lone iron atom on a free-standing one-layer 1H-MoS₂ membrane with one vacant S column (two S atoms missing)
functional: HSE06+rVV10 on r2SCAN+rVV10 geometries
remark: not checked against measurements
trans-sheet penetration energy barrier measured from the as-landed position: 3.34 eV

one Ag atom on free-standing pristine graphene sheet under 6% biaxial tension
functional: HSE06+rVV10 on r2SCAN+rVV10 geometries
remark: not checked against measurements
trans-sheet penetration energy barrier measured from the as-landed position: 8.49 eV

one Ta atom on a free-standing pristine SnS₂ monolayer with the octahedral 1T structure
functional: r2SCAN+rVV10
remark: not checked against measurements; may not be converged; a trap on the path costs more to leave
trans-sheet penetration energy barrier measured from the as-landed position: 1.99 eV

one Fe atom on suspended single-layer 1H-WS₂ with a pair of neighbouring V_S in the upper face
functional: r2SCAN+rVV10
remark: not checked against measurements
top-to-bottom penetration barrier (E_b) from the as-landed adsorbed state: 3.68 eV
ΔE‡ for upward passage through the sheet, relative to the landing site on the lower face: 1.90 eV

Fe adatom on a free-standing 1T-PtS₂ monolayer containing a single top-layer S vacancy
functional: HSE06+rVV10 on r2SCAN+rVV10 geometries
remark: not checked against measurements; assumes that the spin changes freely
top-to-bottom penetration barrier (E_b) from the as-landed adsorbed state: 2.07 eV
ΔE‡ for upward passage through the sheet, relative to the landing site on the lower face: 1.68 eV

single antimony adatom on suspended monolayer WS₂ (1H polytype) without defects
functional: HSE06+rVV10 on r2SCAN+rVV10 geometries
remark: not checked against measurements; assumes that the spin changes freely
trans-sheet penetration energy barrier measured from the as-landed position: 7.58 eV

one silver atom on free-standing monolayer 1H-WS₂ with oxygen in place of one sulfur of the upper face
functional: HSE06+rVV10 on r2SCAN+rVV10 geometries
remark: not checked against measurements
top-to-bottom penetration barrier (E_b) from the as-landed adsorbed state: 6.94 eV
ΔE‡ for upward passage through the sheet, relative to the landing site on the lower face: 6.89 eV

individual Cs atom on a free-standing 1H-MoS₂ membrane with a hole of one Mo atom and the six S atoms bonded to it
functional: HSE06+rVV10 on r2SCAN+rVV10 geometries
remark: not checked against measurements; the empty opening is metastable; assumes that the spin changes freely
trans-sheet penetration energy barrier measured from the as-landed position: 1.79 eV

one Mg atom on free-standing monolayer InSe with one Se vacancy in the upper face
functional: HSE06+rVV10 on r2SCAN+rVV10 geometries
remark: not checked against measurements; a trap on the path costs more to leave; from below, a trap on the path costs more to leave; leaving the opening costs more
top-to-bottom penetration barrier (E_b) from the as-landed adsorbed state: 0.78 eV
ΔE‡ for upward passage through the sheet, relative to the landing site on the lower face: 0.73 eV

one Ir atom on free-standing pristine monolayer 1H-MoS2, at 6% biaxial tension
functional: RPBE on r2SCAN+rVV10 geometries
remark: not checked against measurements; a trap on the path costs more to leave
trans-sheet penetration energy barrier measured from the as-landed position: 1.18 eV

one Pt atom on free-standing graphene with a divacancy rebuilt as three pentagons and three heptagons
functional: RPBE on r2SCAN+rVV10 geometries
remark: not checked against measurements
trans-sheet penetration energy barrier measured from the as-landed position: 3.30 eV

one Au atom on free-standing monolayer 1H-WSe2 with one Se vacancy in the upper face
functional: RPBE on r2SCAN+rVV10 geometries
remark: not checked against measurements
top-to-bottom penetration barrier (E_b) from the as-landed adsorbed state: 5.35 eV
ΔE‡ for upward passage through the sheet, relative to the landing site on the lower face: 3.84 eV

one Zn atom on free-standing monolayer 1H-MoS2 with two S vacancies, one in each face and as close as they can be
functional: RPBE on r2SCAN+rVV10 geometries
remark: not checked against measurements; assumes that the spin changes freely
trans-sheet penetration energy barrier measured from the as-landed position: 3.04 eV

one Nb atom on free-standing monolayer h-BN with a four-atom hole (one N and its three neighbours) whose 6 rim atoms are replaced by O
functional: RPBE on r2SCAN+rVV10 geometries
remark: not checked against measurements; the top is a crossing of two electronic states; assumes that the spin changes freely
trans-sheet penetration energy barrier measured from the as-landed position: 0.68 eV

one gold atom on an unsupported 1H-phase TaS₂ monolayer with one sulfur vacancy on the upper side
functional: RPBE on rev-vdW-DF2 geometries
remark: not checked against measurements
top-to-bottom penetration barrier (E_b) from the as-landed adsorbed state: 4.29 eV
ΔE‡ for upward passage through the sheet, relative to the landing site on the lower face: 4.29 eV

free-standing pristine h-BN monolayer with one Zr adatom
functional: rev-vdW-DF2 on r2SCAN+rVV10 geometries
remark: not checked against measurements; assumes that the spin changes freely
trans-sheet penetration energy barrier measured from the as-landed position: 4.91 eV